Simulation summary

Crystal & System & Theory & Remark & Result \\
\hline
gaseous TaCl2(NMe2)⁺ & doublet, cation of: dichloro(dimethylamido)tantalum & ωB97X-D3(BJ) & - & Ta Hirshfeld charge 0.80 e; Hirshfeld partial charge on each chlorine atom -0.01 e; sum of Hirshfeld atomic charges in the dimethylamido ligand 0.23 e; Ta Hirshfeld spin population 1.00; integrated spin density on each Cl atom (Hirshfeld partitioning) 0.01; Hirshfeld spin pop. on NMe2 -0.02 \\
gaseous TaCl(OMe) & name: chloro(methoxo)tantalum & ωB97X-D3(BJ) & a ground state's spin is unsure & Ta Hirshfeld charge 0.32 e; Cl Hirshfeld charge -0.21 e; Hirshfeld fragment charge of CH3O -0.11 e; Ta Hirshfeld spin population 1.00; Cl Hirshfeld spin population 0.00; Hirshfeld ρ_spin(OCH₃) -0.01 \\
gaseous TaCl4(OAc)⁻ & doublet, anion of: (acetato)tetrachlorotantalum & ωB97X-D3(BJ) & - & Ta Hirshfeld charge 0.45 e; minimum Hirshfeld charge on a single Cl atom -0.34 e; highest net charge on an individual chlorine atom from Hirshfeld population analysis -0.25 e; Hirshfeld charge on the acetato ligand -0.27 e; Ta Hirshfeld spin population 0.77; lowest Hirshfeld spin population on a single Cl atom 0.02 \\
gaseous Ta(SH)2 & name: bis(sulfanyl)tantalum & ωB97X-D3(BJ) & a ground state's spin is unsure & Ta Hirshfeld charge 0.22 e; Hirshfeld charge q(SH) of each sulfanyl ligand -0.11 e; Ta Hirshfeld spin population 0.99; Hirshfeld spin population on each sulfanyl ligand 0.01 \\
gaseous TaEtCl4⁺ & doublet, cation of: tetrachloro(ethyl)tantalum & ωB97X-D3(BJ) & - & Ta Hirshfeld charge 0.70 e; net Hirshfeld charge on the Et ligand 0.21 e; Hirshfeld partial charge on each chlorine atom 0.02 e; Ta Hirshfeld spin population 0.14; Hirshfeld-integrated spin density on the ethyl moiety 0.74; integrated spin density on each Cl atom (Hirshfeld partitioning) 0.03 \\
gaseous TaCl4Br⁺ & doublet, cation of: bromotetrachlorotantalum & ωB97X-D3(BJ) & - & Ta Hirshfeld charge 0.65 e; minimum Hirshfeld charge on a single Cl atom 0.02 e; highest net charge on an individual chlorine atom from Hirshfeld population analysis 0.06 e; Br Hirshfeld charge 0.20 e; Ta Hirshfeld spin population 0.01; lowest Hirshfeld spin population on a single Cl atom 0.00 \\
gaseous TaCl4(OSiH3)⁺ & doublet, cation of: tetrachloro(siloxo)tantalum & ωB97X-D3(BJ) & - & Ta Hirshfeld charge 0.75 e; minimum Hirshfeld charge on a single Cl atom -0.02 e; highest net charge on an individual chlorine atom from Hirshfeld population analysis 0.09 e; Hirshfeld charge on the siloxo ligand 0.11 e; Ta Hirshfeld spin population 0.01; lowest Hirshfeld spin population on a single Cl atom 0.00 \\
gaseous TaCl3(NH2) & name: amidotrichlorotantalum & ωB97X-D3(BJ) & - & Ta Hirshfeld charge 0.58 e; Hirshfeld partial charge on each chlorine atom -0.18 e; net Hirshfeld charge on the amido (NH2) group -0.06 e; Ta Hirshfeld spin population 0.79; integrated spin density on each Cl atom (Hirshfeld partitioning) 0.05; Hirshfeld spin population of the amido group 0.05 \\
gaseous TaF(NH2)⁺ & triplet, cation of: amidofluorotantalum & ωB97X-D3(BJ) & a ground state's spin is unsure & Ta Hirshfeld charge 1.06 e; F Hirshfeld charge -0.14 e; net Hirshfeld charge on the amido (NH2) group 0.09 e; Ta Hirshfeld spin population 1.95; F Hirshfeld spin population 0.03; Hirshfeld spin population of the amido group 0.03 \\
gaseous TaMe4 & name: tetramethyltantalum & ωB97X-D3(BJ) & a structure keeps a stray imaginary mode & Ta Hirshfeld charge 0.65 e; sum of Hirshfeld atomic charges within each CH3 ligand -0.16 e; Ta Hirshfeld spin population 0.83; spin population (Hirshfeld) of each Me ligand 0.04 \\
gaseous Ta(NEt)Cl3 & name: trichloro(ethylimido)tantalum & ωB97X-D3(BJ) & - & Ta Hirshfeld charge 0.63 e; Hirshfeld charge on the ethylimido ligand -0.18 e; Hirshfeld partial charge on each chlorine atom -0.15 e \\
gaseous Ta(NMe2) & name: (dimethylamido)tantalum & ωB97X-D3(BJ) & - & Ta Hirshfeld charge 0.10 e; sum of Hirshfeld atomic charges in the dimethylamido ligand -0.10 e; Ta Hirshfeld spin population 1.93; Hirshfeld spin pop. on NMe2 0.07 \\
gaseous TaCl3(NEtMe)⁺ & singlet, cation of: trichloro(ethylmethylamido)tantalum & ωB97X-D3(BJ) & - & Ta Hirshfeld charge 0.74 e; minimum Hirshfeld charge on a single Cl atom -0.02 e; highest net charge on an individual chlorine atom from Hirshfeld population analysis 0.02 e; stockholder (Hirshfeld) charge on the ethyl(methyl)amido ligand 0.28 e \\
gaseous TaCl4(NMe2) & name: tetrachloro(dimethylamido)tantalum & ωB97X-D3(BJ) & - & Ta Hirshfeld charge 0.63 e; minimum Hirshfeld charge on a single Cl atom -0.20 e; highest net charge on an individual chlorine atom from Hirshfeld population analysis -0.16 e; sum of Hirshfeld atomic charges in the dimethylamido ligand 0.09 e \\
gaseous TaEtCl4 & name: tetrachloro(ethyl)tantalum & ωB97X-D3(BJ) & - & Ta Hirshfeld charge 0.62 e; net Hirshfeld charge on the Et ligand -0.08 e; minimum Hirshfeld charge on a single Cl atom -0.15 e; highest net charge on an individual chlorine atom from Hirshfeld population analysis -0.11 e \\
gaseous TaH3⁺ & doublet, cation of: tantalum trihydride & ωB97X-D3(BJ) & - & Ta Hirshfeld charge 1.14 e; Hirshfeld partial charge on each hydrogen atom -0.05 e; Ta Hirshfeld spin population 0.99; integrated spin density on each H atom (Hirshfeld partitioning) 0.00 \\